DFT results

crystal, space group, case, functional, remark, result
seventh transition state in the aqueous cleavage of the Si-N bond of Si(NH2)3-N(CH3)SiH3 (a cluster model of SiCN) by acid hydrolysis with H3O⁺, -, "3 further explicit waters, etchant at 1 mol/L, associative path; at this point: Si-N breaks", B3LYP-D4/C-PCM, -, d(Si–N) for the bond to the leaving group 2.706 Å; unsigned wavenumber of the imaginary mode 87 1/cm
MnP-type NiSi, Pnma, Fe on Ni's site, DFT-PBEsol, not checked against measurements, "relaxation volume -0.3 Å^3; strain derivative of the formation energy under tensile biaxial strain in the (001) plane 55 meV/%; ∂E_form/∂ε for [100] uniaxial loading with free lateral relaxation, tensile strain positive -2 meV/%"
hydroxylated cubic bixbyite In2O3(111) with 3.4 bridging OH groups per nm², -, "reaction O-H* + Hf(NEtMe)4 → O-Hf(NEtMe)3* + HNEtMe (first ligand exchange), surface supercell of 1.78 nm²", RPBE//r2SCAN+rVV10, not checked against measurements, "E_ads of the unreacted molecule (negative = bound) 1.05 eV; ΔE_rxn from the separated reactants to the separated products 0.69 eV; energy of the separated products relative to the separated reactants, at the best site found -0.32 eV; E(adsorbed products) − E(separated reactants), before desorption 0.72 eV; E_des of the gaseous product -0.03 eV"
an isolated pair of neutral F and Mn atoms, -, "lowest electronic state found, classical scattering by the repulsive part of the potential, by centre-of-mass energy", scalar-relativistic PBE0, not checked against measurements, transport cross-section σ_tr at E = 100 eV 2.19 Å²; transport cross-section σ_tr at E = 300 eV 1.23 Å²; transport cross-section σ_tr at E = 1000 eV 0.618 Å²; transport cross-section σ_tr at E = 3000 eV 0.271 Å²
co-substituted antipolar Pbca-HfO2 with Y at a cation fraction of 3.12% and F at an anion fraction of 1.56%, -, "fully relaxed Hf31YO63F supercell, one special quasi-random structure", HSE06 on r2SCAN+rVV10 geometries, not checked against measurements, computed band gap E_g (counting any defect levels) 6.03 eV
anatase-type TiO2 containing 1 oxygen vacancy and 1 Ti-site Mg for every 8 formula units, -, "lowest-energy configuration found, relaxed at zero stress, space group Cm, ideal anatase axes a ≤ b, single domain, clamped, 0 K", r2SCAN+rVV10 with PBEsol's Born charges and ε∞, "this method missed its lab check; the anatase cell is probably only metastable; the cell is polar, so this may be a frozen ferroelectric's response", average static dielectric constant 41.0; static dielectric constant along a 38.5; static relative permittivity along the b axis 64.4; c-axis static κ 20.3
aqueous-phase hydrolysis of the In-O linkage by H3O⁺ in the InF2(H2O)-OIn(OH)2(H2O) cluster representing In2O3, -, "hydrolytic pathway, 1 M etchant, 3 added explicit waters", ωB97M-V/SMD//B3LYP-D4, "this method missed its lab check; includes the metal's uptake of water; the metal may hold too few waters; forms with a further bridge, which can be much lower, were left out", "Gibbs free energy of the reactant complex relative to the separated reactants at 25 °C -96.5 kJ mol⁻¹; transition-state Gibbs energy with respect to the separated reactants (In–O scission, 25 °C) -43.2 kJ mol⁻¹; ΔG of the product complex vs. separated reactants (25 °C) -56.5 kJ mol⁻¹"
bare cobalt(0001), -, "reaction Ru(EtCp)2 → C14H17Ru* + H* (by C-H scission; Ru(EtCp)2 = bis(ethylcyclopentadienyl)ruthenium) at a full inhibitor layer of acetic acid (bound by AcOH → C2H3O2* + ½ H2; 6.8 per nm²), less one molecule per cell,, in-plane cell area 1.47 nm², pressure of the gas 10 Pa", transition-state theory on optB88-vdW//r2SCAN+rVV10, not checked against measurements; assumes that the H is carried off; with estimated vibrations, "log10 of the site-normalised net rate (s⁻¹) at 150 °C, parallel reactions not considered -6.1; log10 of the site-normalised net rate (s⁻¹) at 250 °C, parallel reactions not considered -5.2; log10 of the site-normalised net rate (s⁻¹) at 350 °C, parallel reactions not considered -4.5"
the gas-phase dissociative electron attachment e⁻ + FeI → Fe + I⁻, -, -, CCSD(T)//ωB97X-D3(BJ), not checked against measurements; a ground state's spin is unsure, 0 K thermochemical limit for the reaction -0.85 eV
reaction Mo((CH3)3CN)2(N(CH3)2)2(NH3)* → Mo((CH3)3CN)2(N(CH3)2)2* + NH3* on Mo/N-terminated β-Mo2N(001), -, -, rev-vdW-DF2, -, "d_TS(Mo-N), breaking bond 3.44 Å; magnitude of the imaginary vibrational wavenumber at the saddle point, slab kept rigid 92 1/cm; net charge on the adsorbate at the saddle point (Bader partitioning) -1.42 e; ΔZPE‡ (forward) -0.08 eV"
bixbyite dysprosium sesquioxide, -, B(i), DD-RSH-CAM, -, d_NN(B–O) at q = +3 1.36 Å; d_NN(B–O) at q = +2 1.35 Å; d_NN(B–O) at q = +1 1.39 Å; d_NN(B–O) at q = 0 1.48 Å; d_NN(B–O) at q = -1 1.55 Å
2×1-reconstructed Si(100) slab with both atoms of every dimer singly Cl-terminated, -, "surface Cl atom (bonded to Si; 1.1 Å below the adsorbate-free surface's top heavy atom) beside intact adsorbed 1,3-dimethylimidazol-2-ylidene, coverage 0.85 × 10¹⁴ cm⁻²", r2SCAN ΔSCF on r2SCAN+rVV10 geometries, a bond of the surface opens, "Cl 2p3/2 BE (vs. E_vac of the adsorbate-free surface, one-point calibration to experiment) 202.84 eV"
metallic silver, Fm-3m, substitutional Te on the Ag site at the (111) intrinsic stacking fault, r2SCAN (VASP), -, "tellurium Bader net charge at the nearest site to the fault plane -0.2 e; d_min(Te–Ag) at the site closest to the fault plane 2.974 Å; distance of the Te atom from its nominal position when occupying the site nearest the fault plane 0.01 Å; net atomic charge of Te from Bader analysis, far from the fault -0.2 e; shortest nearest-neighbour distance d(Te–Ag) at a site remote from the fault 2.972 Å; distance of the Te atom from its ideal site in the bulk-like region far from the fault 0.00 Å"
amorphous Si3N4 surface with 4.3 NH2 nm⁻² and 4.3 NH nm⁻², -, "tricarbonyl(cycloheptatriene)molybdenum adsorbed, supercell area of 1.16 nm²", r2SCAN+rVV10, not checked against measurements; one patch of a glass that a learned potential made; the slab has a lower form, E_ads of the molecule (negative = bound) -0.92 eV
pseudomorphic Re on 1L-WSe2, -, θ = 3 ML, r2SCAN+rVV10, -, "work function, φ 4.53 eV; shortest bond from the contact layer to a substrate Se atom 2.49 Å; Bader atomic charge averaged over the first layer 0.04 e; size of the outermost atomic layer's Hirshfeld spin moment, per atom 0.77 μ_B; top-layer ε_d relative to E_F -0.97 eV"
Mg/Ta co-substituted wurtzite AlN with cation-site fractions of 16.7% Mg and 8.33% Ta, -, "(0001) film, -1% biaxial strain, one Al36Mg8Ta4N48 SQS", DFT-PBEsol, the same calculation in r2SCAN+rVV10 missed its lab check, square of the thickness-mode electromechanical coupling factor k_t 8.9 %